Relaxed structures from a DFT study of MoHCp(CO)3 adsorbed on Mo(110) precovered with 11.4 H per nm²

They can include metastable forms and reference structures, such as a clean host or a free molecule. Learned potentials proposed many of the starting structures, and made any amorphous part.

A slab (C8H26Mo101O3), relaxed in rev-vdW-DF2 with the first 50 atoms held:
138
Lattice="13.6343 0 0 -4.5448 12.8545 0 0 0 25" pbc="T T F"
Mo 0 0 6
Mo 2.727 0 6
Mo 5.454 0 6
Mo 8.181 0 6
Mo 10.907 0 6
Mo -0.909 2.571 6
Mo 1.818 2.571 6
Mo 4.545 2.571 6
Mo 7.272 2.571 6
Mo 9.998 2.571 6
Mo -1.818 5.142 6
Mo 0.909 5.142 6
Mo 3.636 5.142 6
Mo 6.363 5.142 6
Mo 9.089 5.142 6
Mo -2.727 7.713 6
Mo 0 7.713 6
Mo 2.727 7.713 6
Mo 5.454 7.713 6
Mo 8.181 7.713 6
Mo -3.636 10.284 6
Mo -0.909 10.284 6
Mo 1.818 10.284 6
Mo 4.545 10.284 6
Mo 7.272 10.284 6
Mo 0.909 1.286 8.226
Mo 3.636 1.286 8.226
Mo 6.363 1.286 8.226
Mo 9.089 1.286 8.226
Mo 11.816 1.286 8.226
Mo 0 3.856 8.226
Mo 2.727 3.856 8.226
Mo 5.454 3.856 8.226
Mo 8.181 3.856 8.226
Mo 10.907 3.856 8.226
Mo -0.909 6.427 8.226
Mo 1.818 6.427 8.226
Mo 4.545 6.427 8.226
Mo 7.272 6.427 8.226
Mo 9.999 6.427 8.226
Mo -1.818 8.998 8.226
Mo 0.909 8.998 8.226
Mo 3.636 8.998 8.226
Mo 6.363 8.998 8.226
Mo 9.089 8.998 8.226
Mo -2.727 11.569 8.226
Mo 0 11.569 8.226
Mo 2.727 11.569 8.226
Mo 5.454 11.569 8.226
Mo 8.181 11.569 8.226
Mo 1.801 2.539 10.418
Mo 3.62 5.113 10.421
Mo -2.711 7.702 10.44
Mo 5.476 7.737 10.42
Mo -3.622 10.279 10.448
Mo 7.297 10.31 10.418
Mo -1.809 12.843 10.448
Mo 0.925 12.843 10.44
Mo 10.914 0.009 10.451
Mo 4.544 2.566 10.461
Mo 7.264 2.58 10.467
Mo 9.993 2.575 10.452
Mo 12.719 2.562 10.451
Mo -1.814 5.136 10.454
Mo 0.909 5.121 10.452
Mo 6.359 5.145 10.468
Mo 9.079 5.146 10.467
Mo 0.028 7.687 10.46
Mo 2.762 7.688 10.477
Mo 8.185 7.715 10.461
Mo -0.891 10.271 10.452
Mo 1.851 10.266 10.46
Mo 4.564 10.29 10.453
Mo -4.54 12.851 10.451
Mo 3.642 12.853 10.454
Mo 0.94 1.222 12.636
Mo 3.655 1.196 12.56
Mo 6.375 1.269 12.646
Mo 9.112 1.275 12.636
Mo 0.041 3.8 12.62
Mo 2.732 3.818 12.599
Mo 10.925 3.839 12.636
Mo -0.849 6.387 12.643
Mo 4.614 6.378 12.569
Mo 10.019 6.421 12.646
Mo -1.752 8.978 12.643
Mo 0.943 8.974 12.611
Mo 6.401 9.006 12.598
Mo 9.18 9.01 12.56
Mo 0.041 11.514 12.643
Mo 2.785 11.526 12.643
Mo 5.52 11.55 12.62
Mo 8.251 11.562 12.636
Mo 11.847 1.264 12.652
Mo 5.405 3.747 12.719
Mo 8.185 3.854 12.655
Mo 7.358 6.51 12.718
Mo -2.682 11.537 12.673
Mo 1.898 6.359 12.765
Mo 3.726 8.946 12.766
H 6.031 5.377 13.511
H 2.212 0.345 13.745
H 4.943 0.334 13.698
H 7.672 0.346 13.714
H 10.393 0.382 13.729
H 1.313 2.862 13.697
H 9.466 2.947 13.731
H 12.194 2.929 13.729
H 11.321 5.506 13.714
H -0.494 8.047 13.73
H 2.236 8.061 13.73
H 10.422 8.083 13.698
H 1.338 10.637 13.732
H 6.828 10.663 13.697
H 9.501 10.654 13.745
H 13.119 0.364 13.755
H 6.723 2.886 13.789
H 0.391 5.473 13.766
H 8.61 5.554 13.788
H -1.409 10.637 13.771
H 4.061 10.662 13.765
C 3.419 5.321 14.127
C 5.211 7.858 14.126
O 3.849 4.046 14.376
O 6.557 7.878 14.375
Mo 3.586 7.105 15.162
H 0.966 8.889 15.607
C 5.082 6.054 15.926
C 1.735 8.377 16.182
O 5.938 5.453 16.408
H 3.309 9.956 16.394
H 0.851 6.337 16.453
C 1.668 7.031 16.635
C 2.969 8.944 16.603
C 2.864 6.754 17.35
C 3.678 7.951 17.329
H 4.633 8.083 17.83
H 3.099 5.829 17.868

A slab (C8H26Mo101O3), relaxed in rev-vdW-DF2 with the first 50 atoms held:
138
Lattice="13.6343 0 0 -4.5448 12.8545 0 0 0 25" pbc="T T F"
Mo 0 0 6
Mo 2.727 0 6
Mo 5.454 0 6
Mo 8.181 0 6
Mo 10.907 0 6
Mo -0.909 2.571 6
Mo 1.818 2.571 6
Mo 4.545 2.571 6
Mo 7.272 2.571 6
Mo 9.998 2.571 6
Mo -1.818 5.142 6
Mo 0.909 5.142 6
Mo 3.636 5.142 6
Mo 6.363 5.142 6
Mo 9.089 5.142 6
Mo -2.727 7.713 6
Mo 0 7.713 6
Mo 2.727 7.713 6
Mo 5.454 7.713 6
Mo 8.181 7.713 6
Mo -3.636 10.284 6
Mo -0.909 10.284 6
Mo 1.818 10.284 6
Mo 4.545 10.284 6
Mo 7.272 10.284 6
Mo 0.909 1.286 8.226
Mo 3.636 1.286 8.226
Mo 6.363 1.286 8.226
Mo 9.089 1.286 8.226
Mo 11.816 1.286 8.226
Mo 0 3.856 8.226
Mo 2.727 3.856 8.226
Mo 5.454 3.856 8.226
Mo 8.181 3.856 8.226
Mo 10.907 3.856 8.226
Mo -0.909 6.427 8.226
Mo 1.818 6.427 8.226
Mo 4.545 6.427 8.226
Mo 7.272 6.427 8.226
Mo 9.999 6.427 8.226
Mo -1.818 8.998 8.226
Mo 0.909 8.998 8.226
Mo 3.636 8.998 8.226
Mo 6.363 8.998 8.226
Mo 9.089 8.998 8.226
Mo -2.727 11.569 8.226
Mo 0 11.569 8.226
Mo 2.727 11.569 8.226
Mo 5.454 11.569 8.226
Mo 8.181 11.569 8.226
Mo 12.716 2.522 10.419
Mo 7.278 2.572 10.441
Mo 6.377 5.142 10.441
Mo 0.952 5.167 10.422
Mo 3.655 5.154 10.442
Mo 2.753 7.737 10.425
Mo 8.199 7.697 10.442
Mo -0.908 10.279 10.44
Mo 1.829 10.29 10.436
Mo 4.557 10.278 10.442
Mo 7.274 10.267 10.448
Mo 3.631 12.844 10.439
Mo 6.348 12.818 10.431
Mo 9.074 12.842 10.442
Mo 2.697 0.021 10.494
Mo 5.442 0.013 10.45
Mo 1.82 2.582 10.505
Mo 4.528 2.585 10.482
Mo 10.013 2.554 10.462
Mo -1.803 5.13 10.461
Mo 9.118 5.123 10.465
Mo -2.702 7.693 10.462
Mo 0.015 7.709 10.465
Mo 5.466 7.713 10.451
Mo -3.629 10.28 10.452
Mo -0.01 3.87 12.532
Mo 9.078 1.212 12.596
Mo 11.829 1.237 12.611
Mo 6.418 1.282 12.622
Mo 8.223 3.822 12.648
Mo 5.509 3.887 12.626
Mo 1.903 6.411 12.622
Mo 4.568 6.423 12.602
Mo 7.329 6.395 12.631
Mo 9.12 8.907 12.621
Mo 0.977 9.025 12.592
Mo 3.699 8.994 12.64
Mo -2.721 11.521 12.615
Mo 0.005 11.52 12.607
Mo 2.759 11.543 12.631
Mo 5.484 11.516 12.643
Mo 8.2 11.529 12.625
Mo 3.682 1.187 12.702
Mo 10.916 3.776 12.735
Mo 10.1 6.348 12.656
Mo -0.834 6.457 12.726
Mo -1.779 8.989 12.652
Mo 6.42 8.973 12.654
Mo 0.925 1.29 12.833
Mo 2.746 3.885 12.792
H 5.102 0.271 13.61
H 4.186 2.922 13.574
H 9.458 10.488 13.649
H 10.348 0.267 13.676
H 7.656 0.367 13.737
H 6.76 2.984 13.733
H 8.608 5.492 13.726
H 5.865 5.554 13.716
H 10.42 8.037 13.718
H 2.296 8.147 13.671
H 4.972 8.082 13.723
H 4.02 10.648 13.747
H 1.292 10.656 13.719
H -4.058 12.528 13.719
H 9.383 2.848 13.761
H 11.357 5.457 13.789
H 7.678 8.052 13.752
H -0.468 8.229 13.757
H 6.744 10.64 13.76
H -1.458 10.665 13.751
C -0.623 2.498 14.089
C 0.995 4.95 14.073
O 11.7 2.417 14.389
O 0.67 6.211 14.382
C 2.225 1.529 14.473
H 2.763 3.592 14.639
O 3.273 1.036 14.92
Mo 1.004 3.173 15.1
H -1.29 4.33 16.648
H 12.75 1.674 16.92
C -0.337 3.85 16.857
H 1.098 5.574 16.926
C -0.12 2.444 16.996
C 0.924 4.503 17.001
C 1.27 2.233 17.24
C 1.913 3.502 17.242
H 1.761 1.272 17.371
H 2.979 3.675 17.373

A slab (C8H26Mo101O3), relaxed in rev-vdW-DF2 with the first 50 atoms held:
138
Lattice="13.6343 0 0 -4.5448 12.8545 0 0 0 25" pbc="T T F"
Mo 0 0 6
Mo 2.727 0 6
Mo 5.454 0 6
Mo 8.181 0 6
Mo 10.907 0 6
Mo -0.909 2.571 6
Mo 1.818 2.571 6
Mo 4.545 2.571 6
Mo 7.272 2.571 6
Mo 9.998 2.571 6
Mo -1.818 5.142 6
Mo 0.909 5.142 6
Mo 3.636 5.142 6
Mo 6.363 5.142 6
Mo 9.089 5.142 6
Mo -2.727 7.713 6
Mo 0 7.713 6
Mo 2.727 7.713 6
Mo 5.454 7.713 6
Mo 8.181 7.713 6
Mo -3.636 10.284 6
Mo -0.909 10.284 6
Mo 1.818 10.284 6
Mo 4.545 10.284 6
Mo 7.272 10.284 6
Mo 0.909 1.286 8.226
Mo 3.636 1.286 8.226
Mo 6.363 1.286 8.226
Mo 9.089 1.286 8.226
Mo 11.816 1.286 8.226
Mo 0 3.856 8.226
Mo 2.727 3.856 8.226
Mo 5.454 3.856 8.226
Mo 8.181 3.856 8.226
Mo 10.907 3.856 8.226
Mo -0.909 6.427 8.226
Mo 1.818 6.427 8.226
Mo 4.545 6.427 8.226
Mo 7.272 6.427 8.226
Mo 9.999 6.427 8.226
Mo -1.818 8.998 8.226
Mo 0.909 8.998 8.226
Mo 3.636 8.998 8.226
Mo 6.363 8.998 8.226
Mo 9.089 8.998 8.226
Mo -2.727 11.569 8.226
Mo 0 11.569 8.226
Mo 2.727 11.569 8.226
Mo 5.454 11.569 8.226
Mo 8.181 11.569 8.226
Mo 1.806 2.535 10.434
Mo 3.623 5.105 10.422
Mo -2.714 7.701 10.442
Mo 5.475 7.737 10.41
Mo -3.626 10.277 10.448
Mo -0.893 10.267 10.44
Mo 7.297 10.314 10.419
Mo -1.812 12.838 10.445
Mo 0.924 12.85 10.45
Mo 3.648 12.851 10.445
Mo 0.004 0.002 10.452
Mo 10.913 0.01 10.45
Mo 4.53 2.568 10.462
Mo 7.255 2.583 10.485
Mo 9.99 2.582 10.457
Mo 12.718 2.563 10.451
Mo -1.816 5.135 10.454
Mo 0.911 5.121 10.451
Mo 6.365 5.148 10.469
Mo 9.085 5.149 10.455
Mo 0.025 7.686 10.458
Mo 2.762 7.689 10.477
Mo 8.181 7.717 10.464
Mo 1.851 10.265 10.459
Mo 4.563 10.293 10.451
Mo 0.947 1.234 12.645
Mo 3.646 1.168 12.612
Mo 6.376 1.242 12.61
Mo 9.082 1.29 12.639
Mo 0.036 3.803 12.62
Mo 2.735 3.842 12.606
Mo 10.916 3.84 12.637
Mo -0.849 6.386 12.642
Mo 4.613 6.392 12.556
Mo 10.023 6.433 12.636
Mo -1.763 8.969 12.639
Mo 0.941 8.963 12.614
Mo 6.4 9.004 12.588
Mo 9.181 9.02 12.573
Mo 0.027 11.475 12.632
Mo 2.782 11.53 12.645
Mo 5.516 11.559 12.619
Mo 8.247 11.566 12.633
Mo 11.843 1.27 12.652
Mo 8.115 3.865 12.691
Mo 7.326 6.493 12.671
Mo -2.68 11.551 12.661
Mo 5.469 3.833 12.766
Mo 1.887 6.367 12.767
Mo 3.726 8.959 12.761
H 5.044 2.166 13.648
H 4.91 0.18 13.673
H 7.655 0.366 13.729
H 10.38 0.39 13.714
H 1.314 2.885 13.7
H 9.44 2.945 13.73
H 12.189 2.931 13.728
H 8.633 5.53 13.722
H 11.307 5.513 13.713
H -0.497 8.053 13.731
H 2.242 8.068 13.734
H 10.411 8.09 13.717
H 1.333 10.617 13.723
H 6.825 10.656 13.687
H 9.506 10.665 13.741
H 2.18 0.357 13.789
H 13.112 0.371 13.753
H 0.385 5.471 13.771
H -1.421 10.627 13.761
H 4.059 10.681 13.773
H 6.828 3.84 14.062
C 3.42 5.346 14.127
C 5.246 7.84 14.109
O 3.851 4.085 14.391
O 6.589 7.848 14.354
Mo 3.613 7.124 15.15
H 0.983 8.883 15.618
C 5.113 6.072 15.912
C 1.764 8.385 16.188
O 5.967 5.483 16.411
H 3.326 9.982 16.362
H 0.906 6.34 16.495
C 2.999 8.969 16.585
C 1.717 7.045 16.658
C 3.729 7.99 17.312
C 2.926 6.788 17.358
H 4.691 8.136 17.796
H 3.178 5.87 17.881

A slab (C8H26Mo101O3), relaxed in rev-vdW-DF2 with the first 50 atoms held:
138
Lattice="13.6343 0 0 -4.5448 12.8545 0 0 0 25" pbc="T T F"
Mo 0 0 6
Mo 2.727 0 6
Mo 5.454 0 6
Mo 8.181 0 6
Mo 10.907 0 6
Mo -0.909 2.571 6
Mo 1.818 2.571 6
Mo 4.545 2.571 6
Mo 7.272 2.571 6
Mo 9.998 2.571 6
Mo -1.818 5.142 6
Mo 0.909 5.142 6
Mo 3.636 5.142 6
Mo 6.363 5.142 6
Mo 9.089 5.142 6
Mo -2.727 7.713 6
Mo 0 7.713 6
Mo 2.727 7.713 6
Mo 5.454 7.713 6
Mo 8.181 7.713 6
Mo -3.636 10.284 6
Mo -0.909 10.284 6
Mo 1.818 10.284 6
Mo 4.545 10.284 6
Mo 7.272 10.284 6
Mo 0.909 1.286 8.226
Mo 3.636 1.286 8.226
Mo 6.363 1.286 8.226
Mo 9.089 1.286 8.226
Mo 11.816 1.286 8.226
Mo 0 3.856 8.226
Mo 2.727 3.856 8.226
Mo 5.454 3.856 8.226
Mo 8.181 3.856 8.226
Mo 10.907 3.856 8.226
Mo -0.909 6.427 8.226
Mo 1.818 6.427 8.226
Mo 4.545 6.427 8.226
Mo 7.272 6.427 8.226
Mo 9.999 6.427 8.226
Mo -1.818 8.998 8.226
Mo 0.909 8.998 8.226
Mo 3.636 8.998 8.226
Mo 6.363 8.998 8.226
Mo 9.089 8.998 8.226
Mo -2.727 11.569 8.226
Mo 0 11.569 8.226
Mo 2.727 11.569 8.226
Mo 5.454 11.569 8.226
Mo 8.181 11.569 8.226
Mo 1.805 2.535 10.434
Mo 3.622 5.105 10.422
Mo -2.714 7.701 10.442
Mo 5.475 7.737 10.41
Mo -3.626 10.277 10.448
Mo -0.894 10.267 10.44
Mo 7.297 10.314 10.419
Mo -1.812 12.838 10.445
Mo 0.924 12.85 10.45
Mo 3.648 12.851 10.445
Mo 0.004 0.002 10.452
Mo 10.913 0.01 10.451
Mo 4.53 2.568 10.461
Mo 7.255 2.583 10.485
Mo 9.99 2.582 10.457
Mo 12.718 2.563 10.451
Mo -1.817 5.135 10.454
Mo 0.911 5.122 10.451
Mo 6.364 5.148 10.469
Mo 9.084 5.149 10.455
Mo 0.025 7.686 10.458
Mo 2.761 7.688 10.477
Mo 8.181 7.717 10.464
Mo 1.852 10.265 10.459
Mo 4.564 10.293 10.451
Mo 0.947 1.234 12.646
Mo 3.646 1.169 12.612
Mo 6.375 1.242 12.61
Mo 9.082 1.289 12.639
Mo 0.035 3.803 12.62
Mo 2.735 3.842 12.605
Mo 10.916 3.84 12.637
Mo -0.849 6.386 12.642
Mo 4.613 6.393 12.556
Mo 10.024 6.433 12.636
Mo -1.763 8.969 12.639
Mo 0.94 8.962 12.614
Mo 6.4 9.003 12.589
Mo 9.182 9.02 12.573
Mo 0.027 11.475 12.632
Mo 2.783 11.53 12.645
Mo 5.516 11.558 12.62
Mo 8.247 11.566 12.632
Mo 11.843 1.27 12.652
Mo 8.115 3.865 12.691
Mo 7.326 6.493 12.671
Mo -2.68 11.551 12.662
Mo 5.468 3.833 12.765
Mo 1.887 6.368 12.768
Mo 3.727 8.959 12.761
H 5.044 2.167 13.648
H 4.91 0.18 13.672
H 7.655 0.367 13.729
H 10.38 0.389 13.714
H 1.314 2.884 13.7
H 9.44 2.945 13.729
H 12.189 2.931 13.729
H 8.633 5.53 13.722
H 11.307 5.513 13.714
H -0.495 8.054 13.733
H 2.241 8.066 13.733
H 10.411 8.09 13.718
H 1.334 10.619 13.72
H 6.825 10.656 13.687
H 9.506 10.665 13.741
H 2.18 0.357 13.789
H 13.112 0.37 13.753
H 0.385 5.469 13.769
H -1.421 10.628 13.761
H 4.057 10.68 13.775
H 6.827 3.84 14.062
C 3.419 5.347 14.124
C 5.247 7.839 14.111
O 3.849 4.086 14.39
O 6.59 7.848 14.356
Mo 3.613 7.125 15.15
H 1.111 9.061 15.616
C 5.104 6.061 15.912
C 1.832 8.48 16.187
O 5.953 5.463 16.411
H 0.814 6.493 16.37
H 3.499 9.946 16.485
C 1.671 7.126 16.59
C 3.089 8.952 16.651
C 2.833 6.747 17.315
C 3.718 7.891 17.354
H 3.002 5.79 17.801
H 4.669 7.946 17.877

A slab (C8H26Mo101O3), relaxed in rev-vdW-DF2 with the first 50 atoms held:
138
Lattice="13.6343 0 0 -4.5448 12.8545 0 0 0 25" pbc="T T F"
Mo 0 0 6
Mo 2.727 0 6
Mo 5.454 0 6
Mo 8.181 0 6
Mo 10.907 0 6
Mo -0.909 2.571 6
Mo 1.818 2.571 6
Mo 4.545 2.571 6
Mo 7.272 2.571 6
Mo 9.998 2.571 6
Mo -1.818 5.142 6
Mo 0.909 5.142 6
Mo 3.636 5.142 6
Mo 6.363 5.142 6
Mo 9.089 5.142 6
Mo -2.727 7.713 6
Mo 0 7.713 6
Mo 2.727 7.713 6
Mo 5.454 7.713 6
Mo 8.181 7.713 6
Mo -3.636 10.284 6
Mo -0.909 10.284 6
Mo 1.818 10.284 6
Mo 4.545 10.284 6
Mo 7.272 10.284 6
Mo 0.909 1.286 8.226
Mo 3.636 1.286 8.226
Mo 6.363 1.286 8.226
Mo 9.089 1.286 8.226
Mo 11.816 1.286 8.226
Mo 0 3.856 8.226
Mo 2.727 3.856 8.226
Mo 5.454 3.856 8.226
Mo 8.181 3.856 8.226
Mo 10.907 3.856 8.226
Mo -0.909 6.427 8.226
Mo 1.818 6.427 8.226
Mo 4.545 6.427 8.226
Mo 7.272 6.427 8.226
Mo 9.999 6.427 8.226
Mo -1.818 8.998 8.226
Mo 0.909 8.998 8.226
Mo 3.636 8.998 8.226
Mo 6.363 8.998 8.226
Mo 9.089 8.998 8.226
Mo -2.727 11.569 8.226
Mo 0 11.569 8.226
Mo 2.727 11.569 8.226
Mo 5.454 11.569 8.226
Mo 8.181 11.569 8.226
Mo 1.801 2.539 10.418
Mo 3.62 5.113 10.421
Mo -2.711 7.702 10.44
Mo 5.476 7.737 10.42
Mo -3.622 10.279 10.448
Mo 7.296 10.31 10.418
Mo -1.809 12.843 10.448
Mo 0.925 12.843 10.44
Mo 10.914 0.009 10.451
Mo 4.543 2.566 10.461
Mo 7.264 2.58 10.467
Mo 9.993 2.574 10.452
Mo 12.719 2.562 10.451
Mo -1.814 5.136 10.454
Mo 0.909 5.121 10.452
Mo 6.359 5.145 10.468
Mo 9.078 5.146 10.467
Mo 0.028 7.687 10.46
Mo 2.762 7.688 10.478
Mo 8.185 7.715 10.461
Mo -0.891 10.271 10.452
Mo 1.851 10.266 10.46
Mo 4.564 10.29 10.452
Mo -4.54 12.851 10.451
Mo 3.642 12.853 10.454
Mo 0.939 1.222 12.636
Mo 3.655 1.196 12.56
Mo 6.375 1.268 12.646
Mo 9.112 1.275 12.636
Mo 0.04 3.8 12.62
Mo 2.732 3.818 12.599
Mo 10.925 3.839 12.637
Mo -0.849 6.387 12.643
Mo 4.614 6.378 12.569
Mo 10.019 6.421 12.646
Mo -1.752 8.978 12.643
Mo 0.943 8.974 12.611
Mo 6.401 9.006 12.599
Mo 9.18 9.01 12.56
Mo 0.041 11.514 12.643
Mo 2.785 11.525 12.643
Mo 5.52 11.549 12.62
Mo 8.251 11.562 12.636
Mo 11.847 1.264 12.652
Mo 5.405 3.747 12.718
Mo 8.184 3.853 12.655
Mo 7.358 6.51 12.718
Mo -2.682 11.537 12.673
Mo 1.897 6.359 12.765
Mo 3.727 8.945 12.766
H 6.031 5.377 13.511
H 2.212 0.345 13.745
H 4.943 0.334 13.698
H 7.672 0.346 13.713
H 10.393 0.382 13.729
H 1.312 2.862 13.697
H 9.466 2.947 13.731
H 12.194 2.929 13.729
H 11.321 5.506 13.714
H -0.493 8.047 13.732
H 2.236 8.06 13.73
H 10.422 8.083 13.699
H 1.338 10.638 13.731
H 6.829 10.662 13.697
H 9.501 10.654 13.745
H 13.119 0.364 13.755
H 6.723 2.886 13.789
H 0.391 5.472 13.765
H 8.61 5.554 13.788
H -1.409 10.637 13.771
H 4.06 10.661 13.766
C 3.418 5.322 14.125
C 5.212 7.858 14.128
O 3.849 4.047 14.375
O 6.558 7.878 14.376
Mo 3.586 7.105 15.162
H 1.034 8.986 15.607
C 5.077 6.047 15.926
C 1.77 8.428 16.182
O 5.93 5.442 16.408
H 0.8 6.419 16.382
H 3.402 9.935 16.465
C 1.641 7.073 16.596
C 3.016 8.933 16.641
C 2.811 6.729 17.325
C 3.671 7.893 17.353
H 3.001 5.782 17.822
H 4.62 7.975 17.875

A slab (C8H26Mo101O3), relaxed in rev-vdW-DF2 with the first 50 atoms held:
138
Lattice="13.6343 0 0 -4.5448 12.8545 0 0 0 25" pbc="T T F"
Mo 0 0 6
Mo 2.727 0 6
Mo 5.454 0 6
Mo 8.181 0 6
Mo 10.907 0 6
Mo -0.909 2.571 6
Mo 1.818 2.571 6
Mo 4.545 2.571 6
Mo 7.272 2.571 6
Mo 9.998 2.571 6
Mo -1.818 5.142 6
Mo 0.909 5.142 6
Mo 3.636 5.142 6
Mo 6.363 5.142 6
Mo 9.089 5.142 6
Mo -2.727 7.713 6
Mo 0 7.713 6
Mo 2.727 7.713 6
Mo 5.454 7.713 6
Mo 8.181 7.713 6
Mo -3.636 10.284 6
Mo -0.909 10.284 6
Mo 1.818 10.284 6
Mo 4.545 10.284 6
Mo 7.272 10.284 6
Mo 0.909 1.286 8.226
Mo 3.636 1.286 8.226
Mo 6.363 1.286 8.226
Mo 9.089 1.286 8.226
Mo 11.816 1.286 8.226
Mo 0 3.856 8.226
Mo 2.727 3.856 8.226
Mo 5.454 3.856 8.226
Mo 8.181 3.856 8.226
Mo 10.907 3.856 8.226
Mo -0.909 6.427 8.226
Mo 1.818 6.427 8.226
Mo 4.545 6.427 8.226
Mo 7.272 6.427 8.226
Mo 9.999 6.427 8.226
Mo -1.818 8.998 8.226
Mo 0.909 8.998 8.226
Mo 3.636 8.998 8.226
Mo 6.363 8.998 8.226
Mo 9.089 8.998 8.226
Mo -2.727 11.569 8.226
Mo 0 11.569 8.226
Mo 2.727 11.569 8.226
Mo 5.454 11.569 8.226
Mo 8.181 11.569 8.226
Mo 12.688 2.54 10.418
Mo 1.822 2.581 10.447
Mo 0.959 5.182 10.407
Mo 3.662 5.17 10.413
Mo 2.755 7.742 10.434
Mo 5.474 7.718 10.445
Mo 8.209 7.696 10.438
Mo 7.271 10.244 10.437
Mo 1.817 10.293 10.444
Mo 4.545 10.276 10.446
Mo 6.337 12.822 10.434
Mo 9.077 12.801 10.432
Mo 3.623 12.851 10.44
Mo 2.709 0.006 10.494
Mo 5.424 0.029 10.483
Mo 4.55 2.583 10.46
Mo 7.279 2.566 10.451
Mo 10.014 2.551 10.484
Mo -1.8 5.129 10.467
Mo 6.382 5.136 10.45
Mo 9.123 5.115 10.466
Mo -2.693 7.689 10.472
Mo 0.028 7.705 10.475
Mo -3.621 10.268 10.457
Mo -0.922 10.293 10.472
Mo 0.02 3.883 12.51
Mo 9.062 1.202 12.612
Mo 0.794 1.29 12.555
Mo 8.218 3.805 12.649
Mo 2.818 3.905 12.633
Mo 5.505 3.855 12.623
Mo 1.862 6.407 12.646
Mo 7.393 6.423 12.619
Mo 4.626 6.453 12.608
Mo 9.147 8.934 12.639
Mo -1.764 8.963 12.649
Mo 0.969 9.017 12.617
Mo 3.688 8.969 12.645
Mo 6.407 8.954 12.642
Mo 2.746 11.549 12.641
Mo 5.447 11.492 12.622
Mo 8.205 11.504 12.599
Mo 0.048 11.555 12.627
Mo 11.817 1.143 12.7
Mo 6.332 1.273 12.669
Mo 10.113 6.349 12.666
Mo 3.556 1.303 12.8
Mo 10.946 3.753 12.758
Mo -0.838 6.406 12.753
Mo -2.691 11.6 12.782
H 4.116 4.866 13.648
H 6.003 5.601 13.645
H 10.254 0.255 13.728
H 7.62 0.361 13.739
H 6.744 2.947 13.747
H 8.635 5.489 13.723
H 10.429 8.039 13.735
H 2.264 8.115 13.695
H -1.346 10.569 13.688
H 4.014 10.634 13.742
H 6.767 10.593 13.69
H 9.456 10.55 13.684
H 1.314 10.665 13.737
H 4.913 0.394 13.783
H 9.404 2.841 13.765
H 11.353 5.454 13.819
H -0.469 8.135 13.767
H 4.94 8.082 13.762
H 7.687 8.076 13.752
H 8.038 12.799 13.933
C -0.496 2.475 14.028
C 1.327 4.691 14.016
H 3.297 2.796 14.088
C 2.132 0.572 14.176
O 11.849 2.456 14.415
O 0.844 5.883 14.446
Mo 1.382 2.723 14.832
O -2.685 12.38 14.856
H -0.75 3.891 16.586
H -0.365 1.212 16.738
C 0.208 3.389 16.697
H 1.666 5.09 16.723
C 0.411 1.972 16.784
C 1.485 4.019 16.779
C 1.809 1.737 16.91
C 2.474 3.001 16.895
H 3.549 3.156 16.946
H 2.284 0.762 16.964
